Calculated properties

We ran rev-vdW-DF2 on an AbC BcA-stacked parallel bilayer of ZnI2 with the CdI2 layer structure (sites lettered from the bottom, anions in capitals) (remark: not checked against measurements) and found that its valence band maximum with respect to the top-surface vacuum level is -6.176 eV and its EC − E_vac,top is -4.484 eV.

We ran transition-state theory with Eckart tunneling on r2SCAN-D4//ωB97X-D3(BJ) on the gas-phase metathesis reaction Nb(N(CH3)2)5 + Al(CH3)3 ⟶ Nb(N(CH3)2)4(CH3) + Al(N(CH3)2)(CH3)2 (remark: not checked against measurements; overstated, as the saddle lies below the reactants) and found that its base-10 logarithm of the limiting high-pressure rate constant k∞ in cm³ molecule⁻¹ s⁻¹ at 100 °C is -17.3, its base-10 logarithm of the limiting high-pressure rate constant k∞ in cm³ molecule⁻¹ s⁻¹ at 200 °C is -17.4, its base-10 logarithm of the limiting high-pressure rate constant k∞ in cm³ molecule⁻¹ s⁻¹ at 300 °C is -17.4 and its base-10 logarithm of the limiting high-pressure rate constant k∞ in cm³ molecule⁻¹ s⁻¹ at 400 °C is -17.4.

We ran r²SCAN on an O atom (bonded to 3 In and 1 Zn; 2.47 Å from the defect) at interstitial H (charge -1; as H on metal; nearest metals Zn at 1.7 Å, In at 1.9 Å, In at 2.2 Å, In at 2.8 Å and In at 3.2 Å) in a-In–Ga–Zn–O with cation ratio In:Ga:Zn = 3:1:2 (remark: not checked against measurements; a learned potential made the glass; usually not the lowest form at this charge; without the cell's charged background, about 0.2 eV higher per unit of positive charge; with the core hole its sign may differ) and found that its O 1s XPS binding energy shift (initial-state approximation) referenced to the mean of all O sites in the defect-free film is -0.15 eV and its initial-state chemical shift of the O 1s XPS binding energy from the same atom's defect-free value is -0.37 eV.

When an In atom (bonded to 6 O; 3.06 Å from the defect) at interstitial H (charge +1; as a hydroxyl; nearest metals Zn at 2.5 Å, Zn at 2.5 Å, Zn at 2.5 Å, Zn at 2.6 Å and Zn at 2.8 Å) in amorphous In-Ga-Zn oxide (In:Ga:Zn = 5:1:6) is calculated with r²SCAN (remark: not checked against measurements; a learned potential made the glass; includes a lasting rearrangement of the glass; without the cell's charged background, about 0.2 eV higher per unit of positive charge; with the core hole its sign may differ), the In 1s XPS binding energy shift (initial-state approximation) referenced to the mean of all In sites in the defect-free film is 0.39 eV and the initial-state chemical shift of the In 1s XPS binding energy from the same atom's defect-free value is -0.05 eV.

When diffusion of H atoms along the Σ5 (210) symmetric tilt grain boundary ([001] tilt axis) in bcc W is calculated with PBEsol (remark: the same calculation in r2SCAN missed its lab check), the Em of interstitial H along [001] is 0.21 eV and the Em of interstitial H along [1-20] is 0.80 eV.

When In_1 on Pt(100) is calculated with transition-state theory on r2SCAN+rVV10 (remark: this method missed its lab check on barriers), the site-to-site jump frequency per path along the easiest direction at 25 °C is 10 s⁻¹, the site-to-site jump frequency per path along the easiest direction at 100 °C is 2200 s⁻¹, the site-to-site jump frequency per path along the easiest direction at 250 °C is 1e+06 s⁻¹ and the site-to-site jump frequency per path along the easiest direction at 400 °C is 3.1e+07 s⁻¹.

When SiH3Cl* dissociation into SiH2Cl* and H* on Si-terminated Mo3Si(110) with 7.4 preadsorbed Br atoms per nm² (1.35 nm² cell) is calculated with optB88-vdW//rev-vdW-DF2 (remark: the same calculation in rev-vdW-DF2 missed its lab check on clean surfaces' barriers; the layer rearranges into a higher form than its reference, and a lower one may exist), the activation energy (Ea) relative to the adsorbed reactant state is 1.07 eV, the reverse reaction barrier with respect to separately adsorbed products is 0.40 eV and the ETS relative to the gas-phase reactant is 0.73 eV.

When a Zn atom (bonded to 4 O; 3.61 Å from the defect) at interstitial H (charge -1; as a hydroxyl; nearest metals Zn at 2.3 Å, Zn at 2.5 Å, Zn at 2.6 Å, Zn at 2.6 Å and Ga at 2.8 Å) in non-crystalline Ga-Zn oxide of metal composition Ga:Zn = 1:1 is calculated with r²SCAN (remark: not checked against measurements; a learned potential made the glass; metals trap two of the electrons; without the cell's charged background, about 0.2 eV higher per unit of positive charge; with the core hole its sign may differ), the Zn 1s XPS binding energy shift (initial-state approximation) referenced to the mean of all Zn sites in the defect-free film is -0.22 eV and the initial-state chemical shift of the Zn 1s XPS binding energy from the same atom's defect-free value is -0.02 eV.

When Ag_{Ge} in alpha-germanium (in its lowest form at each charge) is calculated with HSE06 (remark: the spin is unsure; a charge isn't stable at this strain), the change in defect formation energy at -1.5% volumetric strain under hydrostatic deformation, charge state +1, Fermi level at the VBM is 37 meV, the change in defect formation energy at +1.5% volumetric strain under hydrostatic deformation, charge state +1, Fermi level at the VBM is -38 meV, the change in defect formation energy at +2% biaxial strain in the (001) plane, most favorable orientation, charge state +1, Fermi level at the VBM is -52 meV, the change in defect formation energy at -1% strain under uniaxial stress along [110] for charge state +1, most favorable orientation, Fermi level at the VBM is 8 meV and the change in defect formation energy at +1% strain under uniaxial stress along [110] for charge state +1, most favorable orientation, Fermi level at the VBM is -30 meV.

We ran PBEsol on HSE06 geometries on Ni_{C} in C (carbon) (Fd-3m, No. 227) (charge +1, spin 1/2, about C2v symmetry, nucleus: C with 4 C at 1.51 to 1.55 Å, 2.62 Å from the atom with the most spin, mean of 4 alike) and found that its ¹³C isotropic hyperfine parameter a_iso is 5.11 MHz, its b(¹³C) (where A∥ = a + 2b) is 1.40 MHz and its local spin population from Voronoi analysis is 0.010 electrons.

We ran HSE06 on Ir_{Ti} in rutile (titanium dioxide) (charge 0, spin 1/2, about C2h symmetry, nucleus: O with 1 Ir at 1.96 Å and 2 Ti at 1.97 to 1.98 Å, 1.96 Å from the atom with the most spin, mean of 2 alike) and found that its ¹⁷O A_iso is -3.89 MHz, its ¹⁷O dipolar hyperfine coupling T (A∥ = a_iso + 2T) is -12.5 MHz, its ¹⁷O quadrupole coupling constant is -4.50 MHz, its asymmetry parameter of the electric-field-gradient (EFG) tensor is 0.28, its local spin population from Voronoi analysis is 0.076 electrons and its s-orbital spin population in the atom's PAW sphere is 0.001 electrons.

When Zn2SnO4 (P4122) with 3.12% of the Zn atoms replaced by Ga (7.7×10²⁰ cm⁻³) (periodic array of neutral dopants, site beside 6 O, at the undoped r2SCAN lattice, site symmetry 2, no spin-orbit coupling) is calculated with TASK on r2SCAN geometries (remark: the same calculation in HSE06 missed its lab check; another form is close in energy, and other methods may prefer it), the c-axis optical effective mass of the undoped host at the same electron density in the rigid-band approximation is 0.421 m0 and the Drude effective mass transverse to the c axis of the dopant-free host with the same number of electrons in rigid bands is 0.414 m0.

When the gas-phase ligand exchange Ta(CH3O)5 + AlCl3 → Ta(CH3O)4Cl + Al(CH3O)Cl2 is calculated with ωB97X-D3(BJ), the ΔrS(298 K, 1 bar) is 8.4 J/(mol K) and the ΔZPE of reaction is 2.2 kJ mol⁻¹.

We ran r²SCAN on a Ga atom (bonded to 5 O; 3.30 Å from the defect) at an O vacancy (charge +2; the missing O was bonded to 2 In and 1 Ga; nearest metals Ga at 2.0 Å, In at 2.1 Å, In at 2.5 Å, In at 3.0 Å and In at 3.2 Å) in non-crystalline In-Ga oxide of metal composition In:Ga = 1:2 (remark: not checked against measurements; a learned potential made the glass; without the cell's charged background, about 0.2 eV higher per unit of positive charge; with the core hole its sign may differ) and found that its Ga 1s XPS binding energy shift (initial-state approximation) referenced to the mean of all Ga sites in the defect-free film is 0.28 eV and its initial-state chemical shift of the Ga 1s XPS binding energy from the same atom's defect-free value is 0.09 eV.

When interstitial Mn in HfO2 (Pca21) is calculated with HSE06 (remark: a lower state may be missing; less sure for a partly filled d or f shell; a charge may not be stable; the host's gap may be too narrow; this method missed its lab check), the donor level (+/0) above Ev is 4.62 eV, the donor level (+/0) below Ec is 1.47 eV, the acceptor level (0/−) above Ev is 4.74 eV and the acceptor level (0/−) below Ec is 1.35 eV.

We ran r²SCAN on an As dangling bond (backed by one As, one Ga and one In) near the interface of Al2O3 on As-terminated In0.5Ga0.5As(001) (1.4 Å into the In0.5Ga0.5As from interface 2, the lower As-terminated (001) face of In0.5Ga0.5As against Al2O3, total charge 0, reaction: among the atoms of As• + H2S, a step that forms As-S) (remark: one path at one site in one model; the start was held apart, and is no minimum; not checked against measurements) and found that its relative energy of the initial state (zero: separated neutral dangling bond and H2S gas molecule) is -0.18 eV.

When OH⁻-induced splitting of the Hf–N bond in the oxidized hafnium nitride surface model Hf(OH)3-NH2 under aqueous conditions (3 further explicit waters, etchant at 1 mol/L, hydrolysis) is calculated with ωB97M-V/SMD//B3LYP-D4 (remark: this method missed its lab check; includes the metal's uptake of water; the metal may hold too few waters), the relative electronic energy of the pre-reactive complex (separated reactants set to zero) is -228.6 kJ mol⁻¹, the ΔE_elec(TS, Hf–N cleavage) vs. separated reactants is -188.0 kJ mol⁻¹ and the relative electronic energy of the product complex (separated reactants set to zero) is -214.3 kJ mol⁻¹.

We ran transition-state theory on r2SCAN+rVV10 on a single W adatom on Mo(211) (remark: this method missed its lab check on barriers; the adatom is metastable, as it's lower once it enters or rearranges the surface; the program warned about an electronic state; the slab's magnetism may be an artefact; the prefactor is assumed, and may be tenfold off) and found that its rate per path of the adatom exchange mechanism with a surface-layer atom at 25 °C is 8.9e-10 s⁻¹, its rate per path of the adatom exchange mechanism with a surface-layer atom at 100 °C is 1.7e-05 s⁻¹, its rate per path of the adatom exchange mechanism with a surface-layer atom at 250 °C is 1.4 s⁻¹ and its rate per path of the adatom exchange mechanism with a surface-layer atom at 400 °C is 700 s⁻¹.

We ran G0W0@ωB97X-D3(BJ)//ωB97X-D3(BJ) on gaseous RhCp(NH3) (name: ammine(cyclopentadienyl)rhodium) (remark: not checked against measurements) and found that its EB of occupied level 1 (numbered from the HOMO, degenerate levels grouped) is 5.9 eV, its EB of occupied level 2 (numbered from the HOMO, degenerate levels grouped) is 6.1 eV, its EB of occupied level 3 (numbered from the HOMO, degenerate levels grouped) is 6.7 eV, its EB of occupied level 4 (numbered from the HOMO, degenerate levels grouped) is 7.1 eV, its EB of occupied level 5 (numbered from the HOMO, degenerate levels grouped) is 7.6 eV and its EB of occupied level 6 (numbered from the HOMO, degenerate levels grouped) is 7.7 eV.

When an O atom (bonded to 4 In; to 3 In without the defect; 2.53 Å from the defect) at interstitial H (charge -1; as H on metal; nearest metals In at 1.7 Å, In at 3.1 Å, In at 3.1 Å, In at 3.2 Å and In at 3.5 Å) in amorphous In2O3 (a-In2O3) is calculated with HSE06 on r2SCAN geometries (remark: such values missed their lab check; a learned potential made the glass; usually not the lowest form at this charge; includes a lasting rearrangement of the glass), the C_Q(¹⁷O) is 1.83 MHz.

When an O atom (bonded to 2 In, 1 Ga and 1 Zn; to 2 In and 1 Ga without the defect; 3.01 Å from the defect) at an O vacancy holding one H (charge +1; as H on metal; the missing O was bonded to 1 In, 1 Ga and 1 Zn; nearest metals Ga at 1.8 Å, In at 2.1 Å, Zn at 2.3 Å, Ga at 3.1 Å and In at 3.7 Å) in a-In–Ga–Zn–O with cation ratio In:Ga:Zn = 3:2:1 is calculated with r²SCAN (remark: not checked against measurements; a learned potential made the glass; without the cell's charged background, about 0.2 eV higher per unit of positive charge; with the core hole its sign may differ), the O 1s XPS binding energy shift (initial-state approximation) referenced to the mean of all O sites in the defect-free film is 0.03 eV and the initial-state chemical shift of the O 1s XPS binding energy from the same atom's defect-free value is 0.21 eV.

When an ordered monolayer of the thiol C12H26S (R-SH → RS* + ½ H2, R = dodecyl) on bare θ-TaN(0001), ending in Ta is calculated with optB88-vdW on rev-vdW-DF2 geometries (remark: not checked against measurements; the uncoated surface has a lower, rebuilt form; a small difference, which magnifies errors), the ΔE_rxn per additional molecule for a coverage change from 3.84 to 4.48 nm⁻² (exothermic if negative) is -4.4 eV and the ΔE_rxn per additional molecule for a coverage change from 4.48 to 5.38 nm⁻² (exothermic if negative) is -2.3 eV.

When Co (cobalt) (P6_3/mmc, No. 194) (in uniaxial strain normal to (0001), lateral lattice held) is calculated with PBEsol (remark: not checked against measurements; in PBEsol an instability sets in before the peak), the theoretical strength in uniaxial strain, taken at the first true-stress peak is 41.6 GPa, the engineering tensile strain at peak stress is 24 % and the ideal strength normalized by the longitudinal modulus is 0.088.

We ran DLPNO-CCSD(T)/CBS//B3LYP-D4 plus ωB97M-V/SMD solvation on solution-phase (water) hydrolytic cleavage of Si-H in cluster SiH2(GeH3)-H representing SiGe, under acid with H3O⁺ (3 further explicit waters, etchant at 1 mol/L, direct path with no adduct) (remark: this method missed its lab check; probably too high, as the hydronium must stay beside the bond) and found that its activation free energy at 25 °C (largest rise from the reactants or any earlier minimum) is 141.7 kJ mol⁻¹ and its log10(k_Eyring/s⁻¹) per bond at 25 °C with 1 mol/L etchant is -12.0.